Computed values

## orthorhombic SrO2 (Cmcm), +1.5% uniaxial strain parallel to [001]
HSE06 hybrid DFT results
calculated direct band gap: 4.806 eV

## monoclinic CsGaSe2 (C2/c)
HSEsol results
calculated direct band gap: 3.413 eV

## trigonal ordered Cd0.375Zn0.625S0.75Se0.25 (P3m1)
DFT (PBEsol) results
calculated direct band gap: 0.775 eV

## AsSe2 (C2/m)
DD-PBE0 results
calculated direct band gap: 1.321 eV